* LaPd$_{2}$Sb$_{2}$ (P4/nmm, #129): DFT (LDA) DOS within ~0.4 eV of E$_{F}$ 0.412 states/eV per atom
* KLaZrTiO6 (I-4): DFT-HSE06 calculated bandgap energy 4.13 eV
* SnPbZrTiO$_{6}$ (Imm2, #44): DFT-PBEsol (remark: doubtful: the cell and its end members may not have kept one structure) mixing energy relative to Pb$_{2}$ZrTiO$_{6}$ and Sn$_{2}$ZrTiO$_{6}$ in the I4mm structure -1.132 meV per atom
* Li$_{4}$Zn$_{4}$AsP$_{3}$ (P$\bar{4}$3m, #215): DFT-PBE formation enthalpy -0.56 eV per atom
* matlockite-type CaFBr, neutral O interstitial (O$_\text{i}$), 24-atom cell, chemical potentials of the pure elements: DFT-r2SCAN (remark: doubtful: it includes the strain energy of another functional's geometry) formation enthalpy 0.83 eV
* TiZrNTe$_{2}$ (R3m, #160), sheet, 3-layer: PBE+D3(BJ) mean NN distance 2.476 Å, z$_{max}$ − z$_{min}$ of the atomic positions 26.10 Å, average interlayer distance d 9.853 Å
* Be$_{3}$HgS$_{2}$Se$_{2}$(11$\bar{2}$0) surface (R3m, #160), 9.1 Å thick film: DFT-PBE electron affinity (EA) 3.78 eV
* ZnHg$_{2}$S$_{2}$Se(11$\bar{2}$0) surface (P3m1, #156), 8.3 Å thick film: Stillinger-Weber (force field) surface energy 0.71 J/m2
* Mg$_{3}$Cd$_{5}$Zn$_{2}$S$_{6}$Se$_{4}$ (P1, #1): DFT-PBE (remark: doubtful: it includes the strain energy of another functional's geometry) mixing energy relative to Cd$_{4}$ZnS$_{3}$Se$_{2}$ and Mg$_{4}$ZnS$_{3}$Se$_{2}$ in the Imm2 structure 0.429 meV per atom
* KMgAs(11$\bar{2}$0) surface (P6$_{3}$mc, #186), 8.9 Å thick film: DFT-PBE VBM depth below vacuum 2.50 eV
* SnSiS$_{4}$ (P$\bar{4}$m2, #115), neutral Si-on-S antisite defect (SiS) (next to 2 Si), 24-atom cell, chemical potentials of the pure elements: r2SCAN+rVV10 formation enthalpy 3.10 eV
* SnGeSeTe(11$\bar{2}$0) surface (R3m, #160), 8.3 Å thick film: DFT-PBEsol VBM depth below vacuum 4.67 eV
* Sn$_{2}$SiGe$_{3}$ (P3m1, #156), neutral Sn monovacancy (VSn) (site 1 of 4), simulation box of 36 atoms: DFT-PBEsol mean outward relaxation of the nearest neighbours around the defect -0.608 Å, largest displacement of a host atom 0.612 Å
* AgGa$_{2}$ (P4/mmm, #123), neutral H interstitial (H$_\text{i}$), simulation box of 24 atoms: RPBE DOS within ~0.4 eV of E$_{F}$ 0.313 states/eV per atom
* Al$_{3}$PAsSb (Cm, #8), neutral Al-on-Sb antisite defect (AlSb), 54-atom cell, chemical potentials of the pure elements: MACE-MPA-0+D3(BJ) (machine-learned potential) formation enthalpy 1.77 eV
* CoSe (P4/nmm, #129), sheet, 2-layer: PBE+D3(BJ) cleavage energy 0.71 J/m2